## Sc5Co2 (space group C2/c)
r2SCAN results
volume: 19.6 Å3/atom

## ErRe2 (space group P63/mmc)
r2SCAN results
volume: 18.2 Å3/atom

## Nd5Tl3 (space group I4/mcm)
r2SCAN results
volume: 31.1 Å3/atom

## SrAcVO4 (space group I4mm)
r²SCAN+U results
volume: 14.1 Å3/atom